Relaxed structures from a DFT study of these cases:
- N on Si's site with added H near the interface of HfO2 on Si(001)
- N on Si's site near the interface of HfO2 on Si(001)

They can include metastable forms and reference structures, such as a clean host or a free molecule. Learned potentials proposed many of the starting structures, and made any amorphous part.

A periodic cell (H4Hf39NO90Si103, charge -1), relaxed in r2SCAN:
237
Lattice="10.8885 0 0 0 10.8885 0 -0.3885 -0.5417 31.6355" pbc="T T T"
O 1.283 9.276 0.155
O 1.103 4.046 0.312
Si 7.599 8.34 0.4
Si 0.135 10.427 0.413
Si 5.318 10.675 0.436
Si 2.36 3.018 0.567
Si 7.384 3.143 0.745
Si 5.779 4.943 0.729
Si 10.814 5.131 0.679
Si 2.355 8.163 0.703
Si 1.204 1.235 1.715
Si 9.293 9.434 1.705
Si 6.488 1.3 1.858
Si 3.925 4.07 1.937
Si 6.651 6.753 1.917
Si 3.887 9.457 1.892
Si 9.226 3.984 1.959
Si 1.101 6.688 1.982
Si 10.665 2.54 3.139
Si 7.97 10.824 3.119
Si 5.246 8.09 3.249
Si 10.585 8.089 3.216
Si 2.503 10.811 3.235
Si 5.156 2.615 3.299
Si 2.541 5.392 3.297
Si 7.959 5.415 3.355
Si 1.126 3.945 4.518
Si 9.306 1.249 4.558
Si 3.877 6.766 4.639
Si 1.125 9.39 4.6
Si 6.634 9.482 4.556
Si 3.831 1.263 4.651
Si 6.501 4.023 4.657
Si 9.332 6.757 4.674
Si 5.246 -0.085 5.949
Si 7.934 2.64 5.913
Si 10.71 5.33 5.922
Si 10.659 10.775 5.928
Si 2.46 2.644 5.952
Si 2.493 8.005 6.047
Si 7.947 8.12 5.974
Si 5.115 5.388 6.074
Si 1.116 1.268 7.278
Si 6.555 1.343 7.313
Si 9.309 4.001 7.253
Si 6.57 6.778 7.327
Si 3.895 9.432 7.312
Si 9.371 9.413 7.339
Si 3.531 4.147 7.426
Si 1.293 6.391 7.422
N 2.103 4.959 8.207
Si 2.537 -0.05 8.617
Si 10.703 2.691 8.617
Si 7.991 5.41 8.608
Si 7.999 -0.023 8.669
Si 5.144 2.781 8.661
Si -0.078 7.993 8.665
Si 5.238 8.114 8.731
Si 1.322 4.182 9.674
Si 3.883 1.313 9.999
Si 9.373 1.36 10.001
Si 6.619 4.102 9.983
Si 3.893 6.735 10.036
Si 9.349 6.749 10.011
Si 1.235 9.459 9.998
Si 6.618 9.505 10.013
Si 2.575 2.812 11.244
Si -0.103 0.004 11.31
Si 8.03 2.774 11.318
Si -0.029 5.439 11.252
Si 7.969 8.111 11.35
Si 5.253 -0.014 11.373
Si 5.324 5.485 11.373
Si 2.653 8.168 11.364
Si 6.606 1.456 12.615
Si 9.383 9.517 12.57
Si 1.233 1.421 12.695
Si 3.974 4.074 12.679
Si 9.463 4.096 12.693
Si 1.286 6.805 12.682
Si 6.672 6.751 12.804
Si 3.908 9.528 12.791
Si 8.015 0.069 13.792
Si -0.162 8.168 13.928
Si 2.576 0.061 14.143
Si 5.29 2.733 14.109
Si -0.086 2.766 14.127
Si 2.677 5.438 14.066
Si 5.258 8.115 14.123
Si 8.089 5.402 14.154
Si 6.714 9.621 15.143
Si 9.28 1.354 15.269
Si 9.521 6.795 15.402
Si 1.157 9.475 15.374
Si 1.349 4.129 15.507
Si 3.99 1.346 15.561
Si 6.651 4.058 15.558
Si 3.963 6.754 15.612
Si 8.153 8.369 16.412
Si 10.365 -0.254 16.53
Si 2.034 7.681 16.62
Si 5.585 0.014 16.737
Si 0.392 5.916 16.712
Si 7.715 2.322 16.752
Si 2.954 3.003 16.89
Si 5.195 5.238 17.079
O 9.216 9.518 17.188
O 6.672 1.138 17.313
O 7.029 7.681 17.328
O 4.084 4.055 17.569
H 8.411 2.869 17.946
O 10.626 0.456 18.003
H 2.222 8.138 18.017
O 5.045 9.92 17.967
O 0.039 5.472 18.233
O 2.406 2.379 18.312
O 5.784 5.783 18.519
Hf 6.006 8.024 19.014
Hf 9.257 10.254 19.284
Hf 1.022 1.422 19.441
O 7.741 9.012 19.409
O 1.698 10.321 19.537
O 3.935 7.906 19.575
Hf 3.702 10.015 19.692
O 10.602 2.865 19.773
O 8.61 6.18 19.849
O 8.105 0.913 19.873
O 4.345 1.081 19.933
O 5.988 3.033 20.031
Hf 10.147 4.888 19.951
Hf 3.951 3.19 20.175
O 10.135 8.772 20.3
Hf 6.848 4.984 20.425
O 2.493 4.581 20.482
O 8.525 3.8 20.632
O 5.506 9.751 20.627
O 6.541 7.153 20.735
O 10.509 0.405 20.768
Hf 6.266 0.92 20.765
O 4.831 5.085 21.035
O 2.097 1.986 21.066
Hf 3.357 6.638 21.13
Hf 8.403 7.875 21.168
Hf 9.231 2.037 21.36
O 0.361 5.297 21.545
Hf 0.878 9.605 21.469
O 1.536 7.668 21.579
O 2.972 10.09 21.63
O 7.636 9.92 21.898
O 7.338 1.961 22.173
O 4.051 2.91 22.224
Hf 1.684 3.826 22.278
O 4.442 7.684 22.327
O 9.155 6.376 22.423
O 6.916 4.974 22.48
O 5.265 0.505 22.643
O -0.208 2.841 22.555
Hf 3.218 0.893 22.732
Hf 5.714 9.136 22.751
O 3.053 5.452 22.934
O 10.2 8.759 22.854
Hf 0.179 6.785 23.002
Hf 5.037 4.545 23.208
O 7.427 7.982 23.249
O 1.089 -0.225 23.255
O 9.233 0.787 23.413
O 2.057 2.278 23.681
Hf 8.635 9.772 23.723
Hf 7.85 6.027 24.016
Hf 0.225 1.498 24.084
Hf 6.807 1.505 24.084
O 0.877 5.056 24.065
O 1.657 7.741 24.35
O 6.019 3.264 24.37
O 6.677 10.372 24.437
O 3.32 -0.233 24.486
O 5.741 6.003 24.516
O 9.95 6.669 24.845
O 4.978 8.603 24.757
Hf 2.632 5.997 24.956
O 3.681 4.245 25.1
O 8.555 4.434 25.223
Hf 1.675 9.592 25.265
O 0.262 2.873 25.545
O 5.139 1.364 25.597
O 8.862 9.624 25.715
O 0.737 0.414 25.793
O 7.997 1.519 25.777
Hf 10.527 4.816 25.775
O 7.664 7.057 25.845
Hf 4.801 10.293 25.891
Hf 5.687 7.269 26.1
Hf 4.372 2.997 26.43
O 3.673 6.841 26.496
O 1.425 5.669 26.558
Hf 9.425 7.781 26.577
O 0.357 8.726 26.724
O 3.067 9.507 26.78
Hf 7.804 3.288 26.854
O 5.942 4.173 26.91
O 6.235 9.203 27.058
Hf 8.016 -0.14 27.327
Hf 0.482 1.83 27.365
O 2.51 2.692 27.361
O 9.782 3.388 27.363
O 9.905 6 27.52
O 4.511 0.325 27.947
O 9.828 0.499 27.873
O 7.108 1.694 28.039
Hf 2.358 6.67 28.134
O 6.127 6.726 28.115
O 8.913 8.9 28.224
O 1.443 0.224 28.555
O 7.833 4.322 28.749
O 3.687 5.273 28.674
Hf -0.06 9.724 28.704
O 4.738 2.94 28.794
Hf 3.132 9.937 28.81
Hf 5.865 4.884 28.898
Hf 10.099 4.626 29.032
O 1.646 8.467 28.998
O 0.533 2.977 29.098
O 6.939 -0.46 29.208
Hf 2.509 3.614 29.181
O 1.215 5.367 29.2
O 4.36 8.411 29.22
Hf 6.347 8.466 29.195
Hf 5.651 1.158 29.3
O 7.454 7.325 30.501
O 10.212 10.227 30.528
O 4.407 -0.068 30.639
O 2.738 2.413 30.763
O 5.34 4.854 30.807
H 7.211 2.264 30.895
O 9.754 5.075 30.928
H 2.628 6.948 31.184
O 6.049 8.983 31.582

A periodic cell (H4Hf39NO90Si103, charge -1), relaxed in r2SCAN:
237
Lattice="10.8885 0 0 0 10.8885 0 -0.3885 -0.5417 31.6355" pbc="T T T"
O 1.291 9.391 0.167
O 1.142 4.186 0.281
Si 7.587 8.408 0.403
Si 0.126 10.527 0.415
Si 5.309 10.735 0.444
Si 2.364 3.12 0.562
Si 5.785 5.004 0.73
Si 10.827 5.236 0.669
Si 2.357 8.278 0.733
Si 7.404 3.215 0.759
Si 1.196 1.371 1.694
Si 9.28 9.518 1.688
Si 6.485 1.373 1.858
Si 6.626 6.829 1.911
Si 3.877 9.572 1.937
Si 3.935 4.144 1.954
Si 9.248 4.084 1.964
Si 1.106 6.785 1.99
Si 7.97 0.014 3.117
Si 2.506 0.117 3.224
Si 10.696 2.662 3.172
Si 10.579 8.196 3.201
Si 5.175 2.695 3.318
Si 2.551 5.478 3.306
Si 7.955 5.51 3.343
Si 5.222 8.153 3.26
Si 9.311 1.349 4.543
Si 1.113 9.582 4.503
Si 6.619 9.55 4.534
Si 1.153 4.071 4.585
Si 3.832 1.416 4.72
Si 6.527 4.1 4.667
Si 3.851 6.847 4.678
Si 9.334 6.84 4.651
Si 5.25 -0.019 5.942
Si 10.654 -0.001 5.919
Si 7.982 2.727 5.932
Si 10.747 5.506 5.945
Si 2.411 8.207 5.915
Si 7.945 8.201 5.946
Si 2.498 2.826 6.091
Si 5.125 5.436 6.094
Si 1.155 1.329 7.288
Si 6.619 1.349 7.293
Si 9.403 4.083 7.255
Si 1.244 6.781 7.342
Si 6.624 6.793 7.291
Si 3.875 9.469 7.256
Si 9.315 9.534 7.307
Si 3.763 4.174 7.67
Si 2.551 -0.041 8.616
Si -0.057 2.798 8.64
Si 8.023 5.418 8.61
Si 5.136 8 8.63
Si 10.703 8.136 8.574
Si 7.967 -0.015 8.667
Si 5.269 2.684 8.689
N 2.965 4.963 9.106
Si 1.536 4.142 9.906
Si 3.789 6.409 9.882
Si 1.209 9.446 9.946
Si 3.919 1.268 10.014
Si 9.434 1.372 9.982
Si 6.699 4.043 9.982
Si 9.407 6.75 9.974
Si 6.566 9.4 9.984
Si 2.563 7.989 11.223
Si -0.101 -0.039 11.302
Si 8.069 2.713 11.332
Si -0.015 5.397 11.266
Si 7.97 8.046 11.318
Si 5.254 -0.106 11.363
Si 2.593 2.639 11.385
Si 5.312 5.342 11.351
Si 9.367 9.469 12.543
Si 6.612 1.383 12.599
Si 3.983 3.975 12.727
Si 9.48 4.034 12.696
Si 1.263 6.741 12.707
Si 3.898 9.357 12.689
Si 1.226 1.28 12.76
Si 6.651 6.684 12.76
Si 8.012 0.005 13.788
Si 10.705 8.125 13.921
Si 2.578 -0.115 14.119
Si 5.312 2.643 14.127
Si -0.081 2.689 14.135
Si 8.066 5.328 14.125
Si 2.676 5.371 14.07
Si 5.249 8.028 14.105
Si 6.7 9.551 15.125
Si 9.273 1.288 15.269
Si 9.496 6.735 15.374
Si 1.145 9.383 15.398
Si 3.984 1.234 15.528
Si 1.344 4.054 15.499
Si 6.657 3.989 15.564
Si 3.952 6.681 15.614
Si 8.142 8.309 16.406
Si 10.357 10.573 16.534
Si 2.011 7.583 16.63
Si 5.581 -0.055 16.729
Si 0.361 5.834 16.69
Si 7.718 2.255 16.758
Si 2.947 2.915 16.862
Si 5.186 5.164 17.072
O 9.203 9.46 17.182
O 6.665 1.072 17.302
O 7.022 7.62 17.327
O 4.086 3.96 17.534
O 10.611 0.403 18.003
H 8.415 2.787 17.956
H 2.185 8.023 18.035
O 5.038 9.862 17.964
O -0.008 5.405 18.209
O 2.38 2.304 18.276
O 5.756 5.724 18.512
Hf 5.988 7.984 19.004
Hf 9.238 10.221 19.285
Hf 1.008 1.388 19.441
O 7.718 8.983 19.4
O 1.689 10.287 19.539
O 3.922 7.879 19.571
Hf 3.695 9.991 19.698
O 10.589 2.832 19.771
O 8.096 0.888 19.873
O 4.345 1.054 19.923
O 8.596 6.149 19.85
O 5.982 3.005 20.037
Hf 10.131 4.854 19.953
Hf 3.948 3.161 20.189
O 10.115 8.744 20.304
Hf 6.837 4.951 20.43
O 2.487 4.555 20.471
O 8.516 3.771 20.639
O 5.493 9.723 20.632
O 6.524 7.117 20.722
O 10.496 0.374 20.767
Hf 6.261 0.886 20.772
O 4.821 5.059 21.041
O 2.093 1.965 21.057
Hf 3.349 6.618 21.131
Hf 8.38 7.848 21.162
Hf 9.222 2.006 21.367
O 0.353 5.282 21.537
Hf 0.868 9.586 21.473
O 1.53 7.65 21.574
O 2.964 10.069 21.632
O 7.623 9.913 21.889
O 7.327 1.938 22.179
O 4.043 2.89 22.23
Hf 1.673 3.813 22.273
O 4.435 7.664 22.327
O 9.147 6.365 22.421
O -0.215 2.828 22.547
O 6.909 4.956 22.485
O 5.248 0.484 22.644
Hf 3.202 0.874 22.738
Hf 5.699 9.126 22.757
O 3.04 5.438 22.93
O 10.2 8.752 22.858
Hf 0.171 6.774 22.998
Hf 5.026 4.538 23.214
O 7.416 7.972 23.234
O 1.087 -0.226 23.251
O 9.235 0.774 23.401
O 2.047 2.272 23.678
Hf 8.627 9.763 23.715
Hf 7.843 6.02 24.017
Hf 0.217 1.493 24.088
Hf 6.795 1.498 24.092
O 0.868 5.052 24.061
O 1.65 7.741 24.343
O 5.997 3.256 24.38
O 6.678 10.365 24.431
O 3.311 -0.238 24.491
O 5.736 6.001 24.514
O 9.944 6.671 24.842
O 4.971 8.604 24.758
Hf 2.624 6 24.953
O 3.675 4.25 25.098
O 8.55 4.435 25.221
Hf 1.664 9.589 25.271
O 0.254 2.877 25.541
O 5.136 1.353 25.603
O 8.862 9.631 25.708
O 0.736 0.418 25.794
O 7.997 1.526 25.77
Hf 10.523 4.822 25.776
O 7.661 7.066 25.836
Hf 4.785 10.289 25.903
Hf 5.684 7.269 26.099
Hf 4.38 3.003 26.425
O 3.668 6.851 26.486
O 1.42 5.681 26.554
Hf 9.422 7.791 26.576
O 0.356 8.727 26.723
O 3.053 9.513 26.791
Hf 7.805 3.298 26.858
O 5.945 4.19 26.901
O 6.228 9.209 27.056
Hf 8.012 -0.129 27.321
Hf 0.483 1.845 27.365
O 2.511 2.707 27.354
O 9.783 3.404 27.362
O 9.897 6.011 27.518
O 9.822 0.516 27.863
O 4.501 0.335 27.951
O 7.102 1.705 28.03
Hf 2.357 6.7 28.13
O 6.126 6.742 28.114
O 8.912 8.918 28.22
O 1.435 0.245 28.555
O 7.831 4.335 28.748
O 3.686 5.3 28.668
Hf -0.072 9.746 28.714
O 4.738 2.958 28.778
Hf 3.119 9.959 28.827
Hf 5.862 4.898 28.893
Hf 10.101 4.65 29.035
O 1.628 8.49 29.006
O 0.534 3 29.095
O 6.929 -0.444 29.201
Hf 2.507 3.645 29.169
O 1.213 5.397 29.189
O 4.335 8.417 29.211
Hf 6.324 8.486 29.195
Hf 5.644 1.175 29.298
O 7.44 7.377 30.508
O 10.2 10.295 30.521
O 4.386 -0.038 30.633
O 2.756 2.48 30.766
O 5.34 4.882 30.798
H 7.215 2.321 30.908
O 9.753 5.156 30.915
H 2.655 7.075 31.22
O 6.025 9.035 31.579

A periodic cell (H4Hf39NO90Si103, net moment 1 μB), relaxed in r2SCAN:
237
Lattice="10.8885 0 0 0 10.8885 0 -0.3885 -0.5417 31.6355" pbc="T T T"
O 1.3 9.295 0.161
O 1.108 4.055 0.323
Si 7.611 8.354 0.401
Si 0.145 10.438 0.409
Si 5.333 10.691 0.439
Si 2.367 3.028 0.565
Si 7.401 3.156 0.745
Si 5.794 4.955 0.728
Si 10.819 5.142 0.675
Si 2.372 8.18 0.702
Si 1.211 1.247 1.715
Si 9.305 9.446 1.705
Si 6.501 1.316 1.859
Si 3.937 4.083 1.93
Si 6.668 6.764 1.919
Si 3.899 9.477 1.896
Si 9.236 3.998 1.964
Si 1.113 6.702 1.971
Si 7.983 -0.051 3.113
Si 10.676 2.552 3.14
Si 2.514 -0.056 3.239
Si 5.256 8.101 3.242
Si 10.6 8.102 3.209
Si 5.168 2.632 3.293
Si 2.551 5.405 3.287
Si 7.977 5.431 3.363
Si 1.14 3.961 4.513
Si 6.644 9.494 4.543
Si 9.315 1.26 4.553
Si 3.886 6.777 4.629
Si 1.132 9.405 4.593
Si 3.841 1.294 4.652
Si 6.514 4.034 4.652
Si 9.361 6.771 4.676
Si 5.258 -0.067 5.931
Si 10.665 -0.1 5.923
Si 7.943 2.649 5.907
Si 10.735 5.338 5.931
Si 2.469 2.674 5.961
Si 2.5 8.017 6.033
Si 7.964 8.136 5.957
Si 5.124 5.398 6.061
Si 9.319 4.01 7.246
Si 1.123 1.281 7.27
Si 6.564 1.349 7.304
Si 6.597 6.773 7.298
Si 9.374 9.426 7.33
Si 3.887 9.462 7.282
Si 3.554 4.174 7.446
Si 1.315 6.415 7.439
N 2.212 5.074 8.332
Si 2.54 -0.036 8.611
Si 10.714 2.703 8.606
Si 8.002 5.416 8.603
Si 8.005 -0.014 8.662
Si 5.152 2.775 8.658
Si -0.088 8.004 8.661
Si 5.28 8.161 8.651
Si 1.324 4.188 9.687
Si 3.884 1.316 9.998
Si 9.38 1.369 9.999
Si 6.637 4.088 9.963
Si 9.349 6.753 10.011
Si 1.219 9.479 9.977
Si 6.628 9.518 10.02
Si 4.05 6.892 10.149
Si -0.114 0.005 11.309
Si 2.565 2.796 11.251
Si 8.028 2.766 11.317
Si -0.048 5.431 11.258
Si 7.966 8.109 11.348
Si 5.247 -0.014 11.371
Si 5.347 5.423 11.396
Si 2.588 8.192 11.386
Si 6.603 1.45 12.615
Si 9.376 9.515 12.571
Si 1.22 1.409 12.699
Si 3.949 4.056 12.694
Si 9.448 4.086 12.697
Si 1.264 6.782 12.695
Si 6.667 6.759 12.808
Si 3.912 9.526 12.794
Si 8.007 0.063 13.795
Si 10.711 8.162 13.931
Si 2.563 0.047 14.143
Si 5.285 2.72 14.11
Si -0.1 2.756 14.127
Si 2.667 5.433 14.076
Si 5.247 8.108 14.132
Si 8.074 5.392 14.156
Si 6.706 9.616 15.145
Si 9.269 1.347 15.274
Si 9.504 6.79 15.402
Si 1.144 9.463 15.377
Si 1.334 4.117 15.503
Si 3.981 1.334 15.553
Si 6.636 4.052 15.56
Si 3.95 6.748 15.618
Si 8.137 8.362 16.419
Si 10.352 -0.263 16.536
Si 2.017 7.669 16.625
Si 5.572 0.007 16.738
Si 0.375 5.902 16.711
Si 7.705 2.318 16.756
Si 2.937 2.989 16.883
Si 5.181 5.23 17.08
O 9.205 9.508 17.182
O 6.659 1.135 17.303
O 7.005 7.673 17.32
O 4.067 4.045 17.539
H 8.401 2.865 17.948
O 10.616 0.445 18.002
H 2.208 8.121 18.021
O 5.026 9.915 17.956
O 0.024 5.454 18.225
O 2.385 2.357 18.29
O 5.766 5.772 18.515
Hf 5.995 8.014 19.026
Hf 9.25 10.245 19.291
Hf 1.017 1.414 19.449
O 7.736 9 19.401
O 1.689 10.31 19.534
O 3.925 7.897 19.57
Hf 3.692 10.008 19.697
O 10.594 2.855 19.771
O 8.601 6.166 19.843
O 8.099 0.906 19.87
O 4.344 1.071 19.93
O 5.988 3.025 20.027
Hf 10.137 4.876 19.957
Hf 3.954 3.179 20.201
O 10.13 8.76 20.298
Hf 6.845 4.969 20.435
O 2.492 4.569 20.482
O 8.522 3.791 20.643
O 5.503 9.734 20.616
O 6.536 7.14 20.735
O 10.502 0.395 20.769
Hf 6.263 0.902 20.767
O 4.828 5.072 21.042
O 2.098 1.978 21.065
Hf 3.35 6.627 21.132
Hf 8.4 7.866 21.168
Hf 9.224 2.024 21.368
O 0.357 5.289 21.543
Hf 0.872 9.593 21.471
O 1.533 7.658 21.578
O 2.966 10.08 21.628
O 7.632 9.912 21.889
O 7.328 1.949 22.173
O 4.057 2.892 22.235
Hf 1.675 3.82 22.282
O 4.436 7.676 22.323
O 9.151 6.367 22.417
O 6.914 4.962 22.485
O 5.258 0.484 22.641
O -0.212 2.833 22.554
Hf 3.211 0.878 22.741
O 10.195 8.751 22.849
Hf 5.71 9.124 22.752
O 3.048 5.444 22.934
Hf 0.173 6.777 23.001
Hf 5.034 4.538 23.217
O 7.425 7.976 23.245
O 1.086 -0.233 23.255
O 9.231 0.781 23.404
O 2.051 2.27 23.681
Hf 8.631 9.766 23.721
Hf 7.848 6.021 24.017
Hf 0.22 1.489 24.086
Hf 6.8 1.499 24.086
O 0.873 5.049 24.062
O 1.649 7.735 24.349
O 6.019 3.261 24.384
O 6.678 10.365 24.436
O 3.314 -0.244 24.489
O 5.738 6 24.515
O 9.945 6.663 24.842
O 4.976 8.596 24.754
Hf 2.628 5.992 24.954
O 3.678 4.239 25.096
O 8.552 4.429 25.219
Hf 1.67 9.584 25.268
O 0.258 2.866 25.545
O 5.132 1.354 25.589
O 8.868 9.62 25.711
O 0.734 0.406 25.794
O 7.998 1.515 25.772
Hf 10.522 4.808 25.772
O 7.66 7.052 25.844
Hf 4.8 10.286 25.89
Hf 5.682 7.262 26.1
Hf 4.372 2.992 26.424
O 3.668 6.834 26.496
O 1.42 5.658 26.554
Hf 9.42 7.775 26.576
O 0.358 8.716 26.733
Hf 7.798 3.287 26.848
O 3.067 9.495 26.783
O 5.934 4.175 26.909
O 6.236 9.201 27.055
Hf 8.016 -0.138 27.32
Hf 0.48 1.826 27.365
O 2.509 2.691 27.358
O 9.776 3.382 27.361
O 9.901 5.993 27.518
O 4.507 0.327 27.942
O 9.827 0.493 27.873
O 7.104 1.695 28.029
Hf 2.342 6.662 28.127
O 6.124 6.726 28.115
O 8.907 8.896 28.223
O 1.441 0.219 28.555
O 7.828 4.322 28.747
O 3.679 5.278 28.682
Hf -0.061 9.719 28.699
O 4.734 2.943 28.797
Hf 3.132 9.931 28.805
Hf 5.86 4.885 28.893
Hf 10.089 4.62 29.028
O 1.65 8.461 29.002
O 0.53 2.974 29.098
O 6.942 -0.455 29.204
Hf 2.505 3.614 29.175
O 1.205 5.364 29.2
O 4.382 8.435 29.243
Hf 6.363 8.47 29.186
Hf 5.647 1.159 29.29
O 7.466 7.338 30.507
O 10.212 10.228 30.528
O 4.42 -0.046 30.653
O 2.739 2.419 30.764
O 5.349 4.867 30.811
H 7.239 2.277 30.902
O 9.75 5.073 30.929
H 2.654 6.966 31.188
O 6.065 8.998 31.603

A periodic cell (H4Hf39NO90Si103, charge +1), relaxed in r2SCAN:
237
Lattice="10.8885 0 0 0 10.8885 0 -0.3885 -0.5417 31.6355" pbc="T T T"
O 6.548 9.587 0.022
O 1.391 9.35 0.171
O 1.203 4.106 0.332
Si 7.686 8.388 0.407
Si 0.205 10.46 0.411
Si 5.443 10.748 0.481
Si 2.436 3.046 0.564
Si 5.898 4.965 0.739
Si 0.007 5.174 0.667
Si 2.452 8.221 0.699
Si 7.515 3.175 0.764
Si 1.276 1.28 1.723
Si 9.385 9.46 1.727
Si 6.616 1.345 1.894
Si 4.025 4.098 1.922
Si 6.766 6.784 1.935
Si 3.985 9.509 1.899
Si 9.342 4.026 1.981
Si 1.187 6.743 1.968
Si 8.077 -0.029 3.142
Si 2.577 -0.042 3.233
Si 10.77 2.593 3.173
Si 5.326 8.117 3.242
Si 10.683 8.131 3.234
Si 5.262 2.66 3.29
Si 2.632 5.431 3.267
Si 8.133 5.485 3.368
Si 1.233 4.023 4.539
Si 6.722 9.495 4.538
Si 3.948 1.293 4.63
Si 9.417 1.281 4.568
Si 6.685 4.027 4.589
Si 3.939 6.801 4.628
Si 1.206 9.44 4.618
Si 9.498 6.796 4.751
Si 5.337 -0.07 5.929
Si 2.525 2.657 5.934
Si 8.059 2.669 5.923
Si 5.334 5.454 5.938
Si 10.742 -0.057 5.959
Si 8.034 8.162 5.971
Si 0.004 5.38 6.054
Si 2.562 8.054 6.056
Si 4.125 3.859 7.11
Si 1.188 1.33 7.319
Si 6.699 1.295 7.271
Si 9.396 4.053 7.275
Si 6.663 6.806 7.318
Si 3.936 9.498 7.281
Si 9.398 9.484 7.338
Si 1.38 6.605 7.627
Si 2.568 -0.03 8.63
Si -0.067 2.814 8.648
Si 8.042 5.435 8.622
Si 5.163 8.048 8.645
Si 8.024 -0.04 8.698
Si 5.334 2.651 8.681
Si 10.752 8.104 8.697
N 2.32 5.668 8.933
Si 1.354 4.366 9.876
Si 3.627 6.623 9.872
Si 3.881 1.338 10.005
Si 9.41 1.423 10.005
Si 6.663 4.109 9.97
Si 9.343 6.787 10.045
Si 1.2 9.53 10.007
Si 6.548 9.462 10.014
Si 10.747 0.035 11.335
Si 2.56 2.813 11.291
Si 8.018 2.774 11.338
Si 5.18 5.397 11.269
Si 2.538 8.14 11.337
Si 5.218 -0.022 11.374
Si 10.748 5.45 11.377
Si 7.914 8.112 11.36
Si 6.579 1.444 12.611
Si 9.333 9.527 12.57
Si 1.188 1.421 12.716
Si 3.933 4.05 12.726
Si 6.535 6.746 12.727
Si 1.219 6.806 12.736
Si 9.373 4.087 12.76
Si 3.867 9.489 12.755
Si 7.973 0.066 13.804
Si 10.658 8.184 13.948
Si 2.523 0.02 14.121
Si 5.266 2.707 14.12
Si -0.138 2.759 14.15
Si 2.631 5.437 14.085
Si 7.952 5.397 14.134
Si 5.191 8.101 14.123
Si 6.66 9.608 15.132
Si 9.229 1.347 15.286
Si 9.424 6.788 15.372
Si 1.1 9.47 15.389
Si 3.942 1.316 15.534
Si 1.295 4.116 15.504
Si 6.585 4.049 15.579
Si 3.9 6.747 15.631
Si 8.086 8.361 16.419
Si 10.307 -0.264 16.543
Si 1.953 7.659 16.625
Si 5.528 -0.002 16.731
Si 0.303 5.894 16.689
Si 7.664 2.316 16.769
Si 2.893 2.973 16.873
Si 5.127 5.222 17.088
O 9.163 9.499 17.175
O 6.613 1.128 17.29
O 6.952 7.669 17.314
O 4.017 4.029 17.533
O 4.979 9.909 17.945
O 10.57 0.438 18.007
H 8.355 2.854 17.966
H 2.132 8.093 18.029
O -0.045 5.442 18.199
O 2.337 2.324 18.265
O 5.717 5.764 18.517
Hf 5.955 8.007 19.032
Hf 9.214 10.234 19.294
O 7.702 8.987 19.395
Hf 0.981 1.402 19.451
O 1.649 10.296 19.527
O 3.883 7.889 19.561
Hf 3.653 10.001 19.691
O 10.561 2.846 19.768
O 8.56 6.157 19.837
O 8.066 0.897 19.864
O 4.312 1.061 19.925
Hf 10.097 4.865 19.948
O 5.958 3.017 20.014
Hf 3.928 3.168 20.206
O 10.097 8.746 20.292
Hf 6.811 4.958 20.433
O 2.462 4.557 20.474
O 8.489 3.782 20.638
O 5.468 9.72 20.604
O 6.499 7.132 20.738
O 10.468 0.383 20.771
Hf 6.23 0.887 20.761
O 4.796 5.059 21.043
O 2.071 1.971 21.058
Hf 3.314 6.614 21.124
Hf 8.368 7.852 21.163
Hf 9.19 2.015 21.365
O 0.323 5.279 21.53
Hf 0.837 9.579 21.466
O 1.499 7.646 21.572
O 2.928 10.074 21.622
O 7.596 9.903 21.882
O 7.291 1.944 22.164
O 4.039 2.874 22.235
Hf 1.637 3.809 22.273
O 4.396 7.668 22.315
O 9.117 6.353 22.411
O 6.884 4.95 22.481
O 5.231 0.465 22.634
O -0.246 2.822 22.55
Hf 3.186 0.869 22.735
Hf 5.678 9.107 22.741
O 10.158 8.738 22.839
O 3.018 5.429 22.924
Hf 0.139 6.764 22.992
Hf 5.006 4.525 23.215
O 7.396 7.968 23.244
O 1.051 -0.259 23.263
O 9.195 0.772 23.395
O 2.018 2.255 23.669
Hf 8.6 9.755 23.712
O 0.842 5.037 24.049
Hf 7.814 6.012 24.011
Hf 0.189 1.475 24.081
Hf 6.778 1.495 24.078
O 1.62 7.721 24.342
O 6.004 3.259 24.39
O 6.646 10.36 24.441
O 3.29 -0.256 24.483
O 5.704 5.994 24.509
O 4.952 8.58 24.746
O 9.915 6.655 24.834
Hf 2.602 5.979 24.937
O 3.651 4.224 25.082
O 8.527 4.419 25.203
Hf 1.644 9.575 25.243
O 0.232 2.853 25.538
O 5.109 1.351 25.573
O 8.849 9.61 25.701
O 0.715 0.396 25.791
O 7.982 1.513 25.759
Hf 10.492 4.794 25.757
O 7.629 7.033 25.85
Hf 4.798 10.278 25.865
Hf 5.651 7.251 26.1
Hf 4.354 2.988 26.414
O 1.391 5.627 26.534
O 3.639 6.806 26.497
Hf 9.393 7.765 26.565
O 0.336 8.705 26.73
Hf 7.769 3.292 26.834
O 3.061 9.46 26.759
O 5.907 4.191 26.899
O 6.219 9.199 27.045
Hf 7.999 -0.124 27.298
Hf 0.461 1.818 27.357
O 2.486 2.689 27.352
O 9.75 3.37 27.353
O 9.883 5.983 27.509
O 4.479 0.331 27.927
O 9.812 0.48 27.871
O 7.09 1.711 28.012
Hf 2.28 6.625 28.103
O 6.081 6.741 28.131
O 8.88 8.883 28.219
O 1.425 0.202 28.546
O 7.807 4.335 28.738
O 3.644 5.286 28.716
Hf -0.083 9.706 28.685
Hf 3.108 9.899 28.735
O 4.713 2.956 28.784
Hf 5.831 4.89 28.885
Hf 10.05 4.605 29.018
O 1.646 8.429 28.98
O 0.503 2.955 29.1
O 6.949 -0.432 29.177
Hf 2.479 3.602 29.169
O 1.165 5.341 29.191
Hf 6.407 8.49 29.177
Hf 5.62 1.161 29.268
O 4.441 8.549 29.335
O 7.521 7.373 30.516
O 10.233 10.21 30.537
O 4.549 0.076 30.747
O 2.764 2.406 30.751
O 5.412 4.872 30.827
H 7.38 2.29 30.937
O 9.774 5.066 30.939
H 2.726 7.003 31.186
